Computed values

With r2SCAN meta-GGA, we obtain for the (010) face of NaLaTa2O7 (space group Imma) a valence band maximum below the vacuum level of 5.2 eV. With r2SCAN meta-GGA, we obtain for the (102) face of ZnBe3O4 (space group I-42m) a valence band maximum below the vacuum level of 6.7 eV.